Calculated properties

r²SCAN run on C49 HfGe2 (010) surface finished: surface energy = 1.30 J/m2
r²SCAN+rVV10 run on Cd3BeS4 (110) surface (Pmn2_1, orthorhombic) finished: surface energy = 0.58 J/m2
r²SCAN run on ordered BeSnAs1.5P0.5 (101) surface (C2, monoclinic) finished: surface energy = 0.89 J/m2
r²SCAN run on Sc5SbSe5 (20-1) surface (C2/m, monoclinic) finished: surface energy = 0.51 J/m2
r²SCAN run on cubic antiperovskite La3AlN (210) surface finished: surface energy = 1.04 J/m2
r²SCAN+rVV10 run on ordered Hg0.5Cd0.5Te0.5Se0.5 (01-15) surface (R3m, rhombohedral) finished: surface energy = 0.42 J/m2
r²SCAN run on SrMg5Sn2 (130) surface (Immm, orthorhombic) finished: surface energy = 0.67 J/m2
r²SCAN run on Ti4SiN3 (10-11) surface (P6_3/mmc, hexagonal) finished: surface energy = 1.93 J/m2
r²SCAN run on Sc2Si3 (151) surface (Fdd2, orthorhombic) finished: surface energy = 1.19 J/m2
r²SCAN run on Sr2Mn2CuAs2O2 (001) surface (I-4m2, tetragonal) finished: surface energy = 1.08 J/m2
r²SCAN+rVV10 run on Sr2GeSe4 (001) surface (Ama2, orthorhombic) finished: surface energy = 0.54 J/m2
r²SCAN run on ZnIn2Te4 (I-4), (103) surface finished: surface energy = 0.40 J/m2
r²SCAN run on CoCr2O4 spinel (100) surface (remark: may be polar) finished: surface energy = 1.80 J/m2
r²SCAN run on YSb5O14 (011) surface (Pnma, orthorhombic) finished: surface energy = 0.50 J/m2
r²SCAN run on MnTi3Se6 (11-20) surface (R-3, rhombohedral) finished: surface energy = 0.51 J/m2
r²SCAN+rVV10 run on La3SbO (310) surface (Pm-3m, cubic) finished: surface energy = 0.94 J/m2
r²SCAN run on Cs2SnF6 (10-10) surface (P-3m1, trigonal) finished: surface energy = 0.20 J/m2
r²SCAN run on InSnTe (0001) surface (R-3m, rhombohedral) finished: surface energy = 0.03 J/m2
r²SCAN+rVV10 run on ordered MgTe0.25Se0.5S0.25 (113) surface (P-4m2, tetragonal) finished: surface energy = 0.70 J/m2
r²SCAN run on Cu2CdSnTeS3 (100) surface (Cm, monoclinic) (remark: may be polar) finished: surface energy = 0.40 J/m2
r²SCAN run on Ta7W5 (Cmmm), (150) surface finished: surface energy = 3.18 J/m2
r²SCAN+rVV10 run on chalcopyrite BeSnAs2 (102) surface finished: surface energy = 1.01 J/m2
r²SCAN+rVV10 run on ordered HgSe0.25S0.75 (110) surface (Pmn2_1, orthorhombic) (remark: perhaps lowered by a distortion) finished: surface energy = 0.29 J/m2
r²SCAN run on BaTaSe3 (21-30) surface (P6_3/mmc, hexagonal) (remark: perhaps lowered by a distortion) finished: surface energy = 0.29 J/m2
r²SCAN run on SmAuSb2 (P4/nmm), (001) surface finished: surface energy = 0.81 J/m2
r²SCAN run on TlSe-type TlInS2 (110) surface (I4/mcm, tetragonal) (remark: may be polar) finished: surface energy = 0.67 J/m2
r²SCAN run on Ce6ScO12 (R-3), (21-31) surface finished: surface energy = 0.81 J/m2
r²SCAN run on Y3Zr2N4 (31-2) surface (C2/m, monoclinic) finished: surface energy = 1.26 J/m2
r²SCAN run on tetragonal PbBi2Nb2O9 (101) surface (remark: perhaps lowered by a distortion) finished: surface energy = 0.73 J/m2
r²SCAN+rVV10 run on RbAg2AsS4 (010) surface (I222, orthorhombic) finished: surface energy = 0.29 J/m2
r²SCAN+rVV10 run on kyawthuite (BiSbO4), (111)-oriented surface finished: surface energy = 1.16 J/m2
r²SCAN run on NbRuSb half-Heusler (100) surface finished: surface energy = 2.20 J/m2